First-principles data

At the DFT (PBEsol) level, Li₂Sr₂PAs [P-6m2, #187] shows a ΔE_f of -1.02 eV per atom. At the LAK level, MgPdAu6 [I4/mmm] (remark: doubtful: it includes the strain energy of another functional's geometry) shows a ΔE_f of -0.19 eV per atom. At the DFT-LDA level, InCu2Sb [Pmmm] shows a ΔE_f of 0.31 eV per atom. At the SCAN+rVV10 level, TiTaWPt intermetallic [F-43m, #216] shows a ΔE_f of -0.55 eV per atom. According to RPA@r²SCAN, MgGeN₂ [R3m, #160] has a ΔE_f of -0.48 eV per atom. At the RPA@r²SCAN level, SrSiF6 [Fm-3m] shows a ΔE_f of -3.71 eV per atom. According to DFT (PBEsol), europium cobalt phosphide (EuCo₂P₂) [I4/mmm, #139] has a ΔE_f of -1.03 eV per atom. At the DFT-LDA level, indium gallium aluminum antimonide (InGa₂AlSb₄) [I-4, #82] shows a ΔE_f of -0.12 eV per atom. At the SevenNet-l3i5 (machine-learned potential) level, ScAlRh₂ intermetallic [Fm-3m, #225] shows a ΔE_f of -1.13 eV per atom. At the MACE-MPA-0 (machine-learned potential) level, MnOsAl [P4/nmm] shows a ΔE_f of -0.22 eV per atom. According to MACE-MPA-0 (machine-learned potential), Cd₃ZnTe₃S [Pmm2, #25] has a ΔE_f of -0.50 eV per atom. According to DFT (PBEsol), Y3O4Br [P4/mmm] has a ΔE_f of -3.30 eV per atom. According to vdW-DF3-opt1, HfZr₃C₂As₂ [P3m1, #156] (remark: doubtful: it includes the strain energy of another functional's geometry) has a ΔE_f of -1.08 eV per atom. At the DFT (PBEsol) level, lead zinc sulfide (Pb₂ZnS₃) [C2/m, #12] shows a ΔE_f of -0.50 eV per atom. At the MACE-MPA-0 (machine-learned potential) level, strontium scandium hafnium oxide (SrSc₂HfO₆) [R3, #146] shows a ΔE_f of -3.56 eV per atom. According to SG4, In₅AsSb₄ [R3m, #160] has a ΔE_f of -0.03 eV per atom. At the SevenNet-0 (machine-learned potential) level, La6AlInC2 [Fm-3m] shows a ΔE_f of -0.30 eV per atom. At the PET-OMat-S (machine-learned potential) level, Si5C3Ge2 [I-4m2] shows a ΔE_f of 0.19 eV per atom. At the r²SCAN+rVV10 level, magnesium titanium oxide (Mg₆TiO₈) [Fm-3m, #225] shows a ΔE_f of -3.14 eV per atom. According to PET-OMAD-S (machine-learned potential), potassium bismuth telluride (KBiTe₂) [R-3m, #166] has a ΔE_f of -0.59 eV per atom. According to rev-vdW-DF2, barium silver germanide (BaAgGe₃) [I4mm, #107] has a ΔE_f of -0.35 eV per atom. According to DFT-LDA, Al₂BP₂As [I-4m2, #119] (remark: doubtful: it includes the strain energy of another functional's geometry) has a ΔE_f of -0.25 eV per atom. At the DFT (PBEsol) level, lithium calcium silver chloride (LiCa₂AgCl₆) [R3, #146] shows a ΔE_f of -1.93 eV per atom. At the rev-vdW-DF2 level, Cu₃Ga₃S₃Te₂Se [P31m, #157] (remark: doubtful: it includes the strain energy of another functional's geometry) shows a ΔE_f of -0.25 eV per atom. According to DFT (PBEsol), Au₂CdSnSeTe₃ [Cm, #8] has a ΔE_f of -0.13 eV per atom. According to r2SCAN meta-GGA, Ti₂Ni₃ intermetallic [C2/m, #12] has a ΔE_f of -0.35 eV per atom. According to DFT (PBEsol), hafnium zirconium niobium nitride (HfZrNbN₂) [R3m, #160] has a ΔE_f of -1.47 eV per atom. At the r2SCAN meta-GGA level, barium lead fluoride (BaPbF₆) [R-3m, #166] shows a ΔE_f of -2.95 eV per atom. At the HSE06 hybrid DFT level, Y₂RhCdAl₄ intermetallic [Amm2, #38] (remark: doubtful: it includes the strain energy of another functional's geometry) shows a ΔE_f of -0.67 eV per atom. At the MACE-MPA-0 (machine-learned potential) level, Pb3Hg2S3Te2 [R3m] shows a ΔE_f of -0.27 eV per atom. At the DFT (PBEsol) level, NbSiP [P4/nmm] shows a ΔE_f of -0.78 eV per atom. According to DFT-LDA, Y₂H₂Te₃Se [Pm, #6] (remark: doubtful: it includes the strain energy of another functional's geometry) has a ΔE_f of -0.87 eV per atom.